First-principles data

Q: What does DFT-PBE give for the mercury zinc selenide HgZnSe2 in R3m, rhombohedral ((11-20) biaxial strain, ε = +2.4%)?
A: The energy relative to the unstrained cell is 7.452 meV/atom and the mean in-plane stress, positive in tension is 1.978 GPa.

Q: What does DFT-PBE give for an isolated sheet of Sn2STe (+4% equibiaxial in-plane strain)?
A: The energy relative to the unstrained cell is 27.32 meV/atom and the mean in-plane stress, positive in tension is 2.045 N/m.

Q: What does DFT-PBEsol give for In2TeS in Fmmm, orthorhombic (+1.6% [001] uniaxial strain)?
A: The energy relative to the unstrained cell is 0.553 meV/atom and the uniaxial stress, positive in tension is 0.534 GPa.

Task: estimate the PBE+D3(BJ) result for Ga4Te2SeS in P3m1 (+2.4% biaxial strain in the (0001) plane).
Answer: energy relative to the unstrained cell 8.166 meV/atom and mean in-plane stress, positive in tension 2.005 GPa

Q: What does MACE-MPA-0 (machine-learned potential) give for the tungsten molybdenum oxide W3MoO12 in Pmm2, orthorhombic (-2.4% biaxial strain parallel to (001), zero out-of-plane strain)?
A: The energy relative to the unstrained cell is 25.89 meV/atom and the mean in-plane stress, positive in tension is -12.35 GPa.

Task: estimate the SevenNet-0 (machine-learned potential) result for the Mn-Zn compound MnZn3 in P4/mmm, tetragonal ((001) biaxial strain, ε = +1.6%) (remark: doubtful).
Answer: energy relative to the unstrained cell 1.410 meV/atom and mean in-plane stress, positive in tension 0.995 GPa

Q: What does DFT-PBEsol give for the Pt-Ni-Cu compound Pt2NiCu9 in P4/mmm, tetragonal (under +2.4% shear between [001] and [100])?
A: The energy relative to the unstrained cell is 1.962 meV/atom.

Task: estimate the DFT (LDA) result for the titanium tin sulfide TiSnS4 in Imma, orthorhombic (-0.5% [001] uniaxial strain).
Answer: energy relative to the unstrained cell 0.076 meV/atom and uniaxial stress, positive in tension -0.244 GPa